Computed values

Cs₄BaCa₃F₁₂ in Im3̄m | r²SCAN | Cs 5p electron count per atom (filled states) 5.9 | barycentre of the filled part of the Cs 5p band referenced to the valence band edge Ev -4.75 eV | Ba 5p electron count per atom (filled states) 5.9 | barycentre of the filled part of the Ba 5p band referenced to the valence band edge Ev -8.18 eV | F 2p electron count per atom (filled states) 5.8 | barycentre of the filled part of the F 2p band referenced to the valence band edge Ev -0.67 eV
K3LaBi2Te6 in C2/m | r2SCAN+rVV10 | K 3p electron count per atom (filled states) 6.0 | barycentre of the filled part of the K 3p band referenced to the valence band edge Ev -13.41 eV | La 5d electron count per atom (filled states) 1.8 | La 4f electron count per atom (filled states) 0.2 | barycentre of the filled part of the La 4f band referenced to the valence band edge Ev -0.51 eV | Bi 6s electron count per atom (filled states) 2.0
Hf₃ZnN in C2/m | r²SCAN | Hf 5d electron count per atom (filled states) 3.0 | centroid of the occupied Hf 5d PDOS (EF = 0) -2.39 eV | Zn 3d electron count per atom (filled states) 9.9 | centroid of the occupied Zn 3d PDOS (EF = 0) -7.45 eV | N 2p electron count per atom (filled states) 4.1 | centroid of the occupied N 2p PDOS (EF = 0) -5.57 eV
C9H13F6N2O2PRu in P1 | r2SCAN+rVV10 | F 2p electron count per atom (filled states) 5.6 | barycentre of the filled part of the F 2p band referenced to the valence band edge Ev -5.41 eV
Ba₂Mg₅Ga₃ in Ibam | r²SCAN | Ba 5p electron count per atom (filled states) 6.0 | centroid of the occupied Ba 5p PDOS (EF = 0) -13.62 eV | Ga 4s electron count per atom (filled states) 1.7 | centroid of the occupied Ga 4s PDOS (EF = 0) -5.81 eV | Ga 4p electron count per atom (filled states) 3.5 | centroid of the occupied Ga 4p PDOS (EF = 0) -1.36 eV
BaPtSnSi₂ in I4mm | r²SCAN | Sn 5p electron count per atom (filled states) 2.9 | centroid of the occupied Sn 5p PDOS (EF = 0) -3.26 eV | Si 3p electron count per atom (filled states) 2.9 | centroid of the occupied Si 3p PDOS (EF = 0) -3.41 eV
RaGeTeO₆ in P6̄c2 | r²SCAN | Te 5p electron count per atom (filled states) 1.3 | barycentre of the filled part of the Te 5p band referenced to the valence band edge Ev -4.74 eV | O 2p electron count per atom (filled states) 5.1 | barycentre of the filled part of the O 2p band referenced to the valence band edge Ev -1.98 eV
C₄H₈F₄MoN₂O₄Zn in P3₁21 | r2SCAN+rVV10 | F 2p electron count per atom (filled states) 5.6 | barycentre of the filled part of the F 2p band referenced to the valence band edge Ev -3.61 eV
Cs2CeFe2O6 in R-3m | r2SCAN+U | Fe 3d electron count per atom (filled states) 5.7 | barycentre of the filled part of the Fe 3d band referenced to the valence band edge Ev -5.38 eV | O 2p electron count per atom (filled states) 5.0 | barycentre of the filled part of the O 2p band referenced to the valence band edge Ev -2.03 eV
PdPtGa in Pnma | r²SCAN | Ga 4p electron count per atom (filled states) 2.1 | centroid of the occupied Ga 4p PDOS (EF = 0) -4.25 eV
AuCu3-type LuPt₃ | r²SCAN | Lu 5d electron count per atom (filled states) 2.3 | centroid of the occupied Lu 5d PDOS (EF = 0) -3.48 eV | Lu 4f electron count per atom (filled states) 14 | centroid of the occupied Lu 4f PDOS (EF = 0) -3.87 eV | Pt 5d electron count per atom (filled states) 8.9 | centroid of the occupied Pt 5d PDOS (EF = 0) -3.13 eV
NaTl₂U₃Se₈ in R3m | r2SCAN+rVV10 | Tl 6s electron count per atom (filled states) 1.9 | centroid of the occupied Tl 6s PDOS (EF = 0) -4.45 eV | Tl 6p electron count per atom (filled states) 1.0 | U 6d electron count per atom (filled states) 2.4 | U 5f electron count per atom (filled states) 2.8 | centroid of the occupied U 5f PDOS (EF = 0) -0.92 eV